Simulation summary

crystal; case; method; lowest ω_opt(Γ) (< 0 if imaginary) [cm⁻¹]; mean high-frequency relative permittivity; long-wavelength index of refraction (isotropic average)
1:2 ordered perovskite barium calcium tantalate; shear strain of +1.5% between the [1-100] and [11-20] directions; r²SCAN; 65.87; 4.209; 2.052